Computed values

## low-density amorphous structure of InGaZnO4 at 4.75 grams per cubic centimetre, O atom (neighbours Ga at 1.86 Å (which has 3 O), Zn at 1.95 Å (4 O), In at 2.16 Å (5 O); 2.8 Å from the defect) at an O vacancy holding two H (charge 0; as two H on metals; the missing O was bonded to 2 In, 1 Ga and 1 Zn; nearest metals Zn at 2.0 Å, Ga at 2.4 Å, In at 2.5 Å, In at 2.5 Å and Ga at 3.3 Å)
HSE06 on r²SCAN geometries results
remark: such values missed their lab check; a learned potential made the glass; the sign means little, as η is near 1
quadrupole coupling C_Q of ¹⁷O: 2.61 MHz
field-gradient asymmetry η: 0.98

## amorphous In-Ga-Zn-O (In:Ga:Zn = 1:1:4), O atom (bonded to 4 Zn; 3.86 Å from the defect) at interstitial H (charge -1; as a hydroxyl; nearest metals Zn at 2.2 Å, Zn at 2.7 Å, In at 2.7 Å, Zn at 2.7 Å and Zn at 2.8 Å)
LAK on r²SCAN geometries results
remark: such values missed their lab check; a learned potential made the glass; it may ionize in a larger cell; metals trap two of the electrons, and in HSE06 such forms are almost never as stable as charge +1
quadrupole coupling C_Q of ¹⁷O: -1.49 MHz

## non-crystalline Ga2O3, O atom (bonded to 3 Ga; 2.56 Å from the defect) at an O vacancy holding two H (charge 0; as two H on metals; the missing O was bonded to 3 Ga; nearest metals Ga at 1.7 Å, Ga at 1.9 Å, Ga at 2.1 Å, Ga at 2.9 Å and Ga at 3.2 Å)
HSE06 on r²SCAN geometries results
remark: such values missed their lab check; a learned potential made the glass
quadrupole coupling C_Q of ¹⁷O: 6.93 MHz

## amorphous In-Zn oxide (In:Zn = 2:1), O atom (bonded to 3 In and 1 Zn; to 2 In and 2 Zn without the defect; 2.85 Å from the defect) at an O vacancy holding two H (charge 0; as two H on metals; the missing O was bonded to 2 In and 2 Zn; nearest metals In at 2.1 Å, Zn at 2.2 Å, Zn at 2.3 Å, In at 2.3 Å and Zn at 3.3 Å)
LAK on r²SCAN geometries results
remark: such values missed their lab check; a learned potential made the glass
quadrupole coupling C_Q of ¹⁷O: 2.94 MHz

## a-In-Ga-O (cation ratio In:Ga = 1:1), O atom (bonded to 1 In and 2 Ga; 3.74 Å from the defect) (the higher in coupling of 2 such) at interstitial H (charge +1; as a hydroxyl; nearest metals Ga at 2.3 Å, Ga at 2.3 Å, Ga at 2.5 Å, Ga at 2.9 Å and In at 3.2 Å)
DFT-r2SCAN results
remark: such values missed their lab check; a learned potential made the glass
quadrupole coupling C_Q of ¹⁷O: 5.32 MHz
field-gradient asymmetry η: 0.18

## amorphous In-Ga-Zn oxide (In:Ga:Zn = 1:1:2), O atom (bonded to 1 In, 1 Ga and 1 Zn at 1.84 to 2.08 Å), defect-free, quenched sample 4
HSE06 on r²SCAN geometries results
remark: such values missed their lab check; a learned potential made the glass
quadrupole coupling C_Q of ¹⁷O: 4.18 MHz

## non-crystalline In2O3, O atom (bonded to 4 In; 3.79 Å from the defect) (the lower in coupling of 2 such) at an O vacancy holding two H (charge 0; as two H on metals; the missing O was bonded to 4 In; nearest metals In at 2.0 Å, In at 2.2 Å, In at 2.3 Å, In at 2.6 Å and In at 3.7 Å)
HSE06 on r²SCAN geometries results
remark: such values missed their lab check; a learned potential made the glass
quadrupole coupling C_Q of ¹⁷O: -2.28 MHz

## amorphous In-Ga-Zn-O (In:Ga:Zn = 5:1:3), O atom (bonded to 1 Ga and 2 Zn; 2.90 Å from the defect) at an O vacancy (charge 0; the missing O was bonded to 2 In and 2 Zn; nearest metals In at 1.4 Å, Zn at 1.8 Å, Zn at 2.6 Å, In at 2.6 Å and Zn at 3.1 Å)
HSE06 on r²SCAN geometries results
remark: such values missed their lab check; a learned potential made the glass
quadrupole coupling C_Q of ¹⁷O: 4.98 MHz

## amorphous In-Ga-Zn-O (In:Ga:Zn = 1:3:6), O atom (bonded to 1 Ga and 3 Zn at 1.86 to 2.14 Å), defect-free, melt-quenched sample 1
DFT-r2SCAN results
remark: such values missed their lab check; a learned potential made the glass
quadrupole coupling C_Q of ¹⁷O: 2.56 MHz
field-gradient asymmetry η: 0.67

## amorphous In-Ga-Zn oxide (In:Ga:Zn = 1:2:1), O atom (bonded to 2 In, 1 Ga and 1 Zn; 3.56 Å from the defect) at interstitial H (charge -1; as a hydroxyl; nearest metals Ga at 2.3 Å, In at 2.4 Å, Ga at 2.6 Å, Zn at 2.6 Å and In at 2.6 Å)
DFT-r2SCAN results
remark: such values missed their lab check; a learned potential made the glass; metals trap two of the electrons, and in HSE06 such forms are almost never as stable as charge +1; includes a lasting rearrangement of the glass
quadrupole coupling C_Q of ¹⁷O: -1.46 MHz
field-gradient asymmetry η: 0.81

## a-In-Zn-O (cation ratio In:Zn = 1:3), O atom (bonded to 1 In and 2 Zn; to 3 In and 2 Zn without the defect; 2.75 Å from the defect) at an O vacancy holding two H (charge +2; as one H on metal and a hydroxyl; the missing O was bonded to 1 In and 3 Zn; nearest metals Zn at 2.0 Å, Zn at 2.3 Å, Zn at 2.4 Å, In at 2.4 Å and Zn at 3.2 Å)
HSE06 on r²SCAN geometries results
remark: such values missed their lab check; a learned potential made the glass
quadrupole coupling C_Q of ¹⁷O: 2.42 MHz

## amorphous In-Ga-Zn-O (In:Ga:Zn = 3:1:2), O atom (bonded to 3 In and 1 Ga at 1.88 to 2.28 Å), defect-free, melt-quenched sample 1
HSE06 on r²SCAN geometries results
remark: such values missed their lab check; a learned potential made the glass
quadrupole coupling C_Q of ¹⁷O: -3.05 MHz

## amorphous In-Ga-Zn-O (In:Ga:Zn = 2:1:1), O atom (bonded to 2 In, 1 Ga and 1 Zn; 2.89 Å from the defect) at an O vacancy holding one H (charge -1; as H on metal; the missing O was bonded to 1 In and 2 Ga; nearest metals Ga at 1.8 Å, In at 2.1 Å, Ga at 2.7 Å, In at 3.2 Å and Zn at 3.3 Å)
LAK on r²SCAN geometries results
remark: such values missed their lab check; a learned potential made the glass; it may ionize in a larger cell; metals trap two of the electrons, and in HSE06 such forms are almost never as stable as charge +1; includes a lasting rearrangement of the glass
quadrupole coupling C_Q of ¹⁷O: -2.16 MHz

## amorphous In-Ga-Zn-O (In:Ga:Zn = 1:3:2), O atom (bonded to 2 Ga and 1 Zn; 3.62 Å from the defect) at an O vacancy holding two H (charge +2; as one H on metal and a hydroxyl; the missing O was bonded to 2 In and 1 Ga; nearest metals Ga at 1.9 Å, In at 2.1 Å, In at 2.2 Å, Ga at 3.2 Å and Ga at 3.2 Å)
LAK on r²SCAN geometries results
remark: such values missed their lab check; a learned potential made the glass
quadrupole coupling C_Q of ¹⁷O: 4.97 MHz

## amorphous In-Ga-Zn-O (In:Ga:Zn = 3:2:1), O atom (bonded to 1 In, 1 Ga and 2 Zn at 1.85 to 2.39 Å), defect-free, melt-quenched sample 1
r²SCAN with semicore states results
remark: such values missed their lab check; a learned potential made the glass
quadrupole coupling C_Q of ¹⁷O: -2.60 MHz

## amorphous In-Ga-Zn-O (In:Ga:Zn = 2:2:1), O atom (bonded to 1 In, 2 Ga and 1 Zn; to 1 In and 2 Ga without the defect; 3.22 Å from the defect) at interstitial H (charge +1; as a hydroxyl; nearest metals Ga at 2.2 Å, Ga at 2.5 Å, Ga at 2.7 Å, In at 2.8 Å and Ga at 3.3 Å)
HSE06 on r²SCAN geometries results
remark: such values missed their lab check; a learned potential made the glass
quadrupole coupling C_Q of ¹⁷O: 3.68 MHz

## a-In-Zn-O (cation ratio In:Zn = 1:2), O atom (bonded to 3 In and 1 Zn; 3.39 Å from the defect) at an O vacancy holding two H (charge 0; as two H on metals; the missing O was bonded to 4 In; nearest metals In at 2.3 Å, In at 2.6 Å, In at 2.6 Å, In at 2.8 Å and Zn at 3.0 Å)
LAK on r²SCAN geometries results
remark: such values missed their lab check; a learned potential made the glass
quadrupole coupling C_Q of ¹⁷O: 2.12 MHz

## amorphous In-Ga-Zn-O (In:Ga:Zn = 4:2:3), O atom (bonded to 3 In; 2.54 Å from the defect) at an O vacancy holding two H (charge +2; as one H on metal and a hydroxyl; the missing O was bonded to 4 In; nearest metals In at 2.1 Å, In at 2.3 Å, In at 2.6 Å, In at 2.6 Å and In at 3.3 Å)
HSE06 on r²SCAN geometries results
remark: such values missed their lab check; a learned potential made the glass
quadrupole coupling C_Q of ¹⁷O: 6.77 MHz

## amorphous In-Zn oxide (In:Zn = 1:1), O atom (bonded to 2 In and 2 Zn; 3.94 Å from the defect) at interstitial H (charge -1; as H on metal; nearest metals In at 1.8 Å, Zn at 2.3 Å, Zn at 2.6 Å, Zn at 2.7 Å and In at 3.2 Å)
DFT-r2SCAN results
remark: such values missed their lab check; a learned potential made the glass; usually not the lowest form at this charge
quadrupole coupling C_Q of ¹⁷O: -1.25 MHz
field-gradient asymmetry η: 0.13

## amorphous In-Ga-Zn oxide (In:Ga:Zn = 5:1:6), O atom (bonded to 2 In and 1 Ga; 3.36 Å from the defect) at interstitial H (charge +1; as a hydroxyl; nearest metals Zn at 2.5 Å, Zn at 2.6 Å, In at 2.6 Å, In at 2.6 Å and In at 2.8 Å)
DFT-r2SCAN results
remark: such values missed their lab check; a learned potential made the glass
quadrupole coupling C_Q of ¹⁷O: 5.06 MHz
field-gradient asymmetry η: 0.44

## amorphous In-Ga-Zn-O (In:Ga:Zn = 2:1:2), O atom (bonded to 2 In and 1 Zn at 1.99 to 2.14 Å), defect-free, melt-quenched sample 4
DFT-r2SCAN results
remark: such values missed their lab check; a learned potential made the glass; the sign means little, as η is near 1
quadrupole coupling C_Q of ¹⁷O: -5.37 MHz
field-gradient asymmetry η: 0.93

## a-Ga-Zn-O (cation ratio Ga:Zn = 5:1), O atom (bonded to 2 Ga and 1 Zn at 1.83 to 1.96 Å), defect-free, melt-quenched sample 1
HSE06 on r²SCAN geometries results
remark: such values missed their lab check; a learned potential made the glass
quadrupole coupling C_Q of ¹⁷O: 4.98 MHz

## amorphous In-Ga-Zn-O (In:Ga:Zn = 10:1:1), O atom (bonded to 4 In at 2.12 to 2.43 Å), defect-free, melt-quenched sample 1
DFT-r2SCAN results
remark: such values missed their lab check; a learned potential made the glass
quadrupole coupling C_Q of ¹⁷O: 2.08 MHz
field-gradient asymmetry η: 0.40

## a-Ga-Zn-O (cation ratio Ga:Zn = 1:2), O atom (bonded to 1 Ga and 3 Zn; 3.98 Å from the defect) at interstitial H (charge -1; as a hydroxyl; nearest metals Zn at 2.4 Å, Ga at 2.4 Å, Zn at 2.4 Å, Zn at 2.7 Å and Zn at 2.7 Å)
HSE06 on r²SCAN geometries results
remark: such values missed their lab check; a learned potential made the glass; metals trap two of the electrons, and in HSE06 such forms are almost never as stable as charge +1
quadrupole coupling C_Q of ¹⁷O: -2.77 MHz